Q: What does scalar-relativistic ωB97M-V give for an isolated pair of neutral Cl and Mn atoms (lowest electronic state found, spin-unrestricted) (remark: unlike r2SCAN's)?
A: The 2M_S at R = 1.8 Å is 4.

Q: What does ωB97M-V//ωB97X-D3(BJ) give for the Cr(OH) + OH dissociation channel of the isolated Cr(OH)2 molecule (remark: not checked against measurements)?
A: The ΔE_diss(0 K) is 4.10 eV.

Task: estimate the PBEsol + non-self-consistent spin-orbit coupling on rescaled r²SCAN geometries result for a free-standing 1.73 nm diameter [111] nanowire of Ta (space group Im-3m) (37 atoms per repeat, 300 K, current along the wire) (remark: not checked against measurements; functionals differ widely on its moments; its moments gain little, and may vanish with more k-points; the k-mesh may miscount a channel).
Answer: G_ball (ΔEF = -0.2 eV) 20.9 G₀, G_ball (ΔEF = -0.1 eV) 21.5 G₀, G_ball (ΔEF = +0.1 eV) 23.3 G₀ and G_ball (ΔEF = +0.2 eV) 23.6 G₀

Task: estimate the LDA result for polar orthorhombic (Pca21) ZrO2 with Mg on 3.12% of the cation sites and compensating vacancies on 1.56% of the O sites ((001) film at +3% biaxial strain, one quasi-random Zr31MgO63 cell, single domain, axis 1 the long one and 3 along the polarization as counted from fluorite) (remark: not checked against measurements).
Answer: C44 74 GPa, C55 60 GPa and C66 89 GPa

Task: estimate the LDA result for anatase TiO2 with 1 Sc for Ti and 1 interstitial Li in 8 formula units (lowest arrangement found, stress-free) (remark: the same calculation in r2SCAN+rVV10 missed its lab check; these methods wrongly put other TiO2 phases below rutile).
Answer: E − E_rutile -59.5 meV per formula unit

Q: What does r²SCAN-D4//ωB97X-D3(BJ) give for gaseous FeCl(CO)4 (name: tetracarbonylchloroiron) (remark: not checked against measurements; a ground state's spin is unsure)?
A: The adiabatic ionization energy (AIE) is 8.40 eV.

Task: estimate the rev-vdW-DF2//r²SCAN+rVV10 result for bis(ethylcyclopentadienyl)ruthenium adsorbed on a full inhibitor layer of dichlorodimethylsilane (bound by SiMe2Cl2 + H* → SiC2H6Cl* + HCl; 2.6 per nm²) on a-Si3N4 slab terminated by NH2 (4.3 nm⁻²) and NH (4.3 nm⁻²) (1.16 nm² cell) (remark: not checked against measurements; one patch of a glass that a learned potential made; the slab has a lower form).
Answer: adsorption energy of the intact molecule, negative when bound -0.76 eV

Task: estimate the scalar-relativistic r²SCAN result for an isolated system of one neutral lithium atom and one neutral beryllium atom (lowest electronic state found, positive if the Be end is positive).
Answer: dipole moment μ at an interatomic distance of 0.25 Å -0.19 D, dipole moment μ at an interatomic distance of 0.3 Å -0.35 D, dipole moment μ at an interatomic distance of 0.35 Å -0.50 D, dipole moment μ at an interatomic distance of 0.4 Å -0.63 D, dipole moment μ at an interatomic distance of 0.45 Å -0.77 D and dipole moment μ at an interatomic distance of 0.5 Å -0.90 D

Task: estimate the optB88-vdW//rev-vdW-DF2 result for the reaction of adsorbed cyclo[CCH(O)CH2CH2CCHCH2CH2] with adsorbed O to adsorbed cyclo[CCH(O)CH2CH2CCHCH2CH] and OH on Ru(0001) (remark: not checked against measurements).
Answer: reaction energy with each species adsorbed separately 0.45 eV

Q: What does DD-r²SCAN give for La on Hf's site next to interstitial H in monoclinic HfO2 (space group P21/c) (net spin 2 μB at charge +2 and 1 μB at charge +1) (remark: the same atoms are lower as another defect; from an extrapolated curve; such values missed their lab check)?
A: The E_rel (q = +2, from the q = +1 geometry) is 1.13 eV and the Huang–Rhys factor S for relaxation in charge state +2 from the geometry of charge state +1 is 36.

Q: What does LAK on r²SCAN geometries give for a Ga atom (bonded to 4 O; 3.18 Å from the defect) at interstitial H (charge -1; as a hydroxyl; nearest metals Ga at 2.7 Å, Zn at 2.7 Å, In at 2.9 Å, In at 2.9 Å and In at 3.1 Å) in amorphous indium gallium zinc oxide with an atomic ratio of In:Ga:Zn = 2:2:1 (remark: such values missed their lab check; a learned potential made the glass; metals trap two of the electrons, and in HSE06 such forms are almost never as stable as charge +1)?
A: The ⁷¹Ga C_Q is -12.2 MHz.

Q: What does RPBE//rev-vdW-DF2 give for Mo(C6H6)(NH2)* → Mo(C6H6)* + NH2* on the Mo/N-terminated β-Mo2N(001) surface (remark: this method puts whole depositions too far uphill)?
A: The reaction energy with each species adsorbed separately is 0.26 eV.

Q: What does HSE06 on r²SCAN geometries give for a Zn atom (with a share of the trapped electrons; neighbours O at 1.97, 1.97 and 2.17 Å; nearest metal Zn at 2.53 Å; 2.25 Å from the defect) at an O vacancy (charge 0; the missing O was bonded to 4 Zn; nearest metals Zn at 1.5 Å, Zn at 1.6 Å, Zn at 2.3 Å, Zn at 2.4 Å and Zn at 3.6 Å) in amorphous Ga-Zn mixed oxide with a molar Ga-to-Zn ratio of 1:5 (remark: such values missed their lab check; a learned potential made the glass)?
A: The ⁶⁷Zn NQCC (C_Q) is 17.6 MHz and the electric-field-gradient (EFG) asymmetry η is 0.78.

Task: estimate the ωB97M-V//ωB97X-D3(BJ) result for gas-phase negative ion formation via e⁻ + CFCl2Br → CFCl2⁻ + Br (remark: not checked against measurements).
Answer: thermochemical threshold at 0 K 0.42 eV

Q: What does transition-state theory on optB88-vdW//r²SCAN+rVV10 give for MoCl5 adsorbed on a full inhibitor layer of tris(dimethylamino)(methyl)silane (bound by SiMe(NMe2)3 → SiC5H15N2* + C2H6N*; 1.3 per nm²) on clean (110) surface of tungsten (1.48 nm² cell, gas at 10 Pa) (remark: not checked against measurements; the inhibitors move aside, over an unknown barrier; with estimated vibrations)?
A: The log10 θ_mol,eq (fractional, non-reactive) at 400 °C is 0.0.

Task: estimate the r²SCAN on HSE06 geometries result for a vacancy of O next to a vacancy of O in alpha-Al2O3 (space group R-3c) (charge -1, spin 1/2, about Ci symmetry, nucleus: Al with 5 O at 1.88 to 2.01 Å, 2.82 Å from the atom with the most spin, mean of 2 alike).
Answer: quadrupole coupling constant CQ(²⁷Al) -6.35 MHz and local spin population from Voronoi analysis 0.163 electrons

Task: estimate the rev-vdW-DF2 result for the reaction Al(iPr-amd)(C2H5)* → Al(iPr-amd)* + C2H5* on Al-terminated θ-CuAl2(001) (iPr-amd: N,N'-diisopropylacetamidinate) (remark: this method puts whole depositions too far uphill).
Answer: reaction energy with each species adsorbed separately 0.26 eV

Q: What does a collision-limit estimate on PBE0-D3(BJ) give for the gas-phase reaction Li(OAc) → Li + OAc (remark: not checked against measurements)?
A: The log10 of an upper bound on the high-pressure rate constant in s⁻¹ at 200 °C is -36.0, the log10 of an upper bound on the high-pressure rate constant in s⁻¹ at 300 °C is -26.8 and the log10 of an upper bound on the high-pressure rate constant in s⁻¹ at 400 °C is -20.4.

Q: What does PBEsol on r²SCAN geometries give for a neutral nitrogen-site vacancy in vanadium nitride (space group P-6m2, no. 187) (rich limits set by the pure elements or spontaneous vacancies, ignoring other compounds) (remark: not checked against measurements)?
A: The formation energy under V-rich conditions is 1.15 eV and the formation energy under N-rich conditions is 3.91 eV.

Task: estimate the CCSD(T)//ωB97X-D3(BJ) result for the oxidative addition Ru(CO)4(g) + NH3(g) → RuH(NH2)(CO)4(g) (remark: the same calculation in ωB97M-V missed its lab check on activation energies; its basis overbinds saddles with such heavy atoms, so the barrier is probably too low).
Answer: activation enthalpy at 298 K relative to the separated reactants on the singlet surface 75.1 kJ/mol

Task: estimate the rev-vdW-DF2//r²SCAN+rVV10 result for the reaction Al (adatom) + Ga (top layer) → Al (top layer) + Ga (adatom) (incorporation of an adatom) on clean GaN(10-10) (1.32 nm² cell) (remark: not checked against measurements).
Answer: incorporation energy (negative if favorable) -1.73 eV

Task: estimate the r²SCAN+rVV10//rev-vdW-DF2 result for AlB2-type VB2 (space group P6/mmm) (remark: not checked against measurements).
Answer: Gf at 200 °C (harmonic phonon calculation) -0.773 eV/atom, Gf at 300 °C (harmonic phonon calculation) -0.769 eV/atom and Gf at 400 °C (harmonic phonon calculation) -0.766 eV/atom

Q: What does HSE06 on r²SCAN geometries give for an O atom (bonded to 4 In; 2.66 Å from the defect) at an O vacancy holding one H (charge -1; as H on metal; the missing O was bonded to 3 In; nearest metals In at 1.8 Å, In at 1.9 Å, In at 2.1 Å, Ga at 3.5 Å and In at 3.7 Å) in amorphous indium gallium zinc oxide with an atomic ratio of In:Ga:Zn = 3:1:1 (remark: such values missed their lab check; a learned potential made the glass; it may ionize in a larger cell; metals trap two of the electrons, and in HSE06 such forms are almost never as stable as charge +1)?
A: The ¹⁷O quadrupolar coupling constant C_Q is -3.52 MHz.

Task: estimate the ωB97M-V//r²SCAN+rVV10 result for XeF2/Si(100)-p(2×2), clean surface with buckled dimers (coverage 0.85 per nm², reacted: split into Xe (unbound) and 2 × F (on Si), 2 Xe-F bonds opened) (remark: the same calculation in r2SCAN+rVV10 missed its lab check).
Answer: reactive adsorption energy relative to the gas-phase molecule (negative = exothermic) -9.02 eV

Task: estimate the scalar-relativistic r²SCAN result for an isolated system of one neutral neon atom and one neutral barium atom (lowest electronic state found, relative to the separate atoms) (remark: not checked against measurements).
Answer: interaction energy at a separation of 2 Å 2.236 eV, interaction energy at a separation of 2.2 Å 1.029 eV, interaction energy at a separation of 2.4 Å 0.494 eV, interaction energy at a separation of 2.6 Å 0.267 eV, interaction energy at a separation of 2.8 Å 0.171 eV and interaction energy at a separation of 3 Å 0.127 eV

Q: What does rev-vdW-DF2//r²SCAN+rVV10 give for the reaction GeH4(g) → GeH3* + H* (dissociative adsorption; GeH3 goes to the Ga adatom and H to the N rest atom) at an adatom and the nearest rest atom (bare Ga and bare N) on clean GaN(000-1)-2×2 with Ga adatoms (1.05 nm² cell) (remark: not checked against measurements)?
A: The E_ads before reaction (negative = bound) is -0.41 eV and the overall reaction energy, from the separated reactants to the product is -3.01 eV.

Q: What does r²SCAN + spin-orbit coupling give for ReBe2 (space group P63/mmc) (r2SCAN structure)?
A: The vF (Fermi-surface average) is 6.05 ×10⁵ m/s.

Q: What does ωB97M-V//ωB97X-D3(BJ) give for the H⁻ + AlH2(PH3)⁺ ion-pair channel of gas-phase AlH3(PH3) under electron impact (remark: not checked against measurements)?
A: The thermochemical threshold at 0 K is 8.69 eV.

Task: estimate the rev-vdW-DF2 result for CH3NC(CH3)NCH* dissociation to CH3NC(CH3)NC* + H* at the (111) surface of nickel.
Answer: C-H bond length in the transition state (breaking bond) 1.45 Å, ν‡ (magnitude of the imaginary frequency, fixed slab) 447 cm⁻¹, net Bader charge of the adsorbate at the transition state -0.50 e and ΔZPE‡ (forward) -0.15 eV

Q: What does r²SCAN+rVV10 give for a free-standing (-111) film of 5 cation layers cut from monoclinic (P21/c) ZrO2 (with 3 H2O taken up on each face per 44 Å² cell) (remark: not checked against measurements; sensitive to the arrangement of H; the k-mesh can miss a band edge)?
A: The electron affinity E_vac − EC (bulk EC, avg. of both faces) is 2.07 eV.

Q: What does r²SCAN-D4//ωB97X-D3(BJ) give for the gas-phase dissociative ionization e⁻ + i-C3F7I → CF3CFI + CF3⁺ + 2 e⁻ (parent molecule: heptafluoro-2-iodopropane)?
A: The thermochemical threshold at 0 K is 12.49 eV.

Q: What does r²SCAN on HSE06 geometries give for an aluminum-site vacancy in aluminum nitride (charge -2, spin 1/2, about Cs symmetry, nucleus: Al with 4 N at 1.80 to 1.93 Å, 4.98 Å from the atom with the most spin, mean of 2 alike)?
A: The quadrupole coupling constant CQ(²⁷Al) is -9.47 MHz and the local spin population from Voronoi analysis is 0.001 electrons.